## a-Si$_{3}$N$_{4}$ slab terminated by NH$_{2}$ (4.3 nm⁻²) and NH (4.3 nm⁻²), reaction C6H4N3* + H2O → benzotriazole + OH* at a full inhibitor layer of benzotriazole (bound by benzotriazole + NH2* → C6H4N3* + NH3; 3.4 per nm²), 1.16 nm² periodic slab, gas held at 10 Pa
transition-state theory on ωB97M-V//r²SCAN+rVV10 results
remark: r2SCAN+rVV10 missed its lab check on layers' densities and losses; its edge-sharing tetrahedra may be unusually reactive; one patch of a glass that a learned potential made; the saddle covers only part of the step; the slab has a lower form; the top comes before the co-reactant splits
activation energy of the reaction from the adsorbed state, from the local Arrhenius slope at 250 °C: 1.71 eV
log10 of the rate constant from the adsorbed state in s⁻¹ at 250 °C: -5.3
log10 k$_{r}$ (reverse reaction, k$_{r}$ in s⁻¹) at 250 °C: -6.5
lg of the reactive collision probability at the surface at 250 °C: -16.3

## amorphous SiO$_{2}$ surface bearing 4.1 OH groups per nm², reaction O-H* + HfCp(NMe2)3 → O-Hf(C5H5)(NMe2)2* + HNMe2 (HfCp(NMe2)3 = (cyclopentadienyl)tris(dimethylamido)hafnium) at a full inhibitor layer of acetic acid (bound by AcOH + OH* → C2H3O2* + H2O; 3.4 per nm²), less one molecule per cell,, 1.45 nm² periodic slab, gas held at 10 Pa
transition-state theory on HSE06-D3(BJ)//r²SCAN+rVV10 results
remark: not checked against measurements; from a constrained structure, not a true saddle; one patch of a glass that a learned potential made; the slab has a lower form; with estimated vibrations
activation energy of the reaction from the adsorbed state, from the local Arrhenius slope at 250 °C: 0.73 eV
log10 of the rate constant from the adsorbed state in s⁻¹ at 250 °C: 3.2
log10 k$_{r}$ (reverse reaction, k$_{r}$ in s⁻¹) at 250 °C: 1.4
lg of the reactive collision probability at the surface at 250 °C: -7.7